According to MACE-MPA-0 (machine-learned potential), CsSrBr3 in R3c (remark: doubtful) has a formation energy of -2.18 eV/atom.